Computed values

formula; case; method; remark; Ru 3d5/2 core-level binding energy relative to E_F (calibrated against one experimental peak) [eV]; Ru 3d5/2 binding energy shift relative to the substrate peak [eV]
Ru(0001) with one hcp-bound O atom per four top-layer Ru atoms (2×2 periodicity); "surface Ru atom (bonded to H and 9 Ru; 1.2 Å below the adsorbate-free surface's top heavy atom) beside reacted SiH2(NMe2)2 (split into C4H12N2Si (on O and Ru) and 2 × H (on Ru)), 0.99 nm⁻² coverage"; PBEsol ΔSCF on r2SCAN+rVV10 geometries; "its lab check passed, but had no case like this; other products may be lower"; 279.50; -0.49